formula, symmetry, system, functional, result
Pd7Cd, Fm-3m, under uniaxial strain of +2.4% in the [110] direction, DFT (r2SCAN), average volume per atom 15.4 Å³ per atom
Pt3CuAl2, P3m1, +2.4% biaxial strain in the (0001) plane, DFT (PBEsol), frequency of the lowest Γ-point optical mode (negative values denote imaginary frequencies) 35.99 cm⁻¹
Ti3TaN, Pm-3m, -, LDA (VWN)+SOC, DOS near EF (about ±0.2 eV) 0.603 states/eV per atom
Ba2AuO2Br, R-3m, -, BLYP, static k value 9.5